Calculated properties

Calculations on trigonal Mn1 O1 Te1 Zn1 (space group P3m1) (+1% equibiaxial strain in (0001)) with CHGNet 0.3.0 (machine-learned potential) yield a strain energy of 1.191 meV/atom and an average in-plane stress (tensile positive) of 0.874 GPa.

Calculations on brizziite (sodium antimonate) with DFT-PBE yield a theoretical density of 4.693 g/cc, a mean nearest-neighbour (NN) spacing of 2.081 Å, an a-axis lattice constant of 5.389 Å, a cell parameter along the c axis of 16.27 Å and a ⟨d⟩ from the Na site to its 3 NNs of 2.346 Å. Measurements on NaSbO3 (R-3) find a density of 4.95 g/cm³ (brizziite, calculated from X-ray cell) and a = 5.301, c = 15.932 Å (brizziite).

Calculations on hcp iridium (space group P63/mmc) (-3% equibiaxial strain in (11-20)) with MACE-MPA-0 (machine-learned potential) yield a strain energy of 55.58 meV/atom and an average in-plane stress (tensile positive) of -20.97 GPa.

Calculations on ScZnInO4 (space group R3m) with DFT-PBEsol yield a theoretical band gap of 1.80 eV.

Calculations on cubic perovskite yttrium orthoaluminate (space group Pm-3m) with DFT-r2SCAN (remark: doubtful: it includes the strain energy of another functional's geometry) yield an enthalpy of formation of -3.58 eV/atom. In experiments on YAlO3 (perovskite, Pnma), the formation enthalpy is -1813.4 kJ/mol (298 K).

Calculations on Fe4CoPt3 (space group I4/mmm) with DFT-PBE yield an a-axis lattice constant of 3.811 Å, a cell parameter along the c axis of 14.73 Å, a theoretical density of 13.46 g/cc, a mean nearest-neighbour (NN) spacing of 2.629 Å, a shortest Co–neighbor distance in the first coordination shell of 2.607 Å and a distance from Co to its farthest first-shell neighbor of 2.695 Å.

Calculations on rhombohedral ordered CdS0.8Se0.2 (space group R3m) with DFT-PBE yield a hole conductivity effective mass (directional harmonic mean) of 0.320 m0.

Calculations on tetragonal Al1 Cu2 Mo1 (space group P4/mmm) with MACE-MPA-0 (machine-learned potential) yield an arithmetic mean of the Voigt and Reuss shear moduli of 56.63 GPa, an aggregate Young's modulus Y (VRH) of 153.7 GPa, a C11 of 259.6 GPa, a C12 of 164.3 GPa, a C13 of 164.7 GPa and a C33 of 171.6 GPa.

Calculations on CuSn4 (space group Ccce) (-2% uniaxial strain along [010]) with CHGNet 0.3.0 (machine-learned potential) yield a cell volume per atom of 24.6 Å3/atom.

With revPBE, we obtain for CoTi (space group Pm-3m) (at 6 GPa) an average DOS within approximately ±0.2 eV of the Fermi level of 1.432 states/eV per atom.

With DFT (LDA), we obtain for monoclinic N4 W3 Zr1 (space group C2/m) an average DOS within approximately ±0.2 eV of the Fermi level of 0.488 states/eV per atom.

With Stillinger-Weber (force field), we obtain for trigonal ordered Cd0.5Zn0.5Se (space group P3m1) a softest optical mode frequency at q = 0 (negative if unstable) of 73.70 1/cm.